When InScZnO4 (R3m) (+1% biaxial strain in the (0001) plane) is calculated with DFT (PBEsol), the strain energy is 2.128 meV/atom and the avg. in-plane stress (+ = tension) is 3.120 GPa.
When LiVRuSi (F-43m) is calculated with PET-OMat-S (machine-learned potential), the isotropic aggregate V_P is 6.830 km/s, the shear sound speed (polycrystalline) is 3.798 km/s and the Debye temperature from elastic constants is 542.2 K.